First-principles data

formula, space group, system, method, result
Si3C2Ge, P3m1, -, PBEsol, volume per atom 13.0 Å³ per atom
Ga3O4, Fd-3m, -0.8% uniaxial strain along [001], PBE, calculated density 5.692 g/cm3; nearest-neighbor distance averaged over all atoms 2.042 Å; shortest Ga–neighbor distance in the first coordination shell 2.041 Å; longest center-to-vertex distance in the Ga coordination polyhedron 2.055 Å; average Poisson strain 0.303 %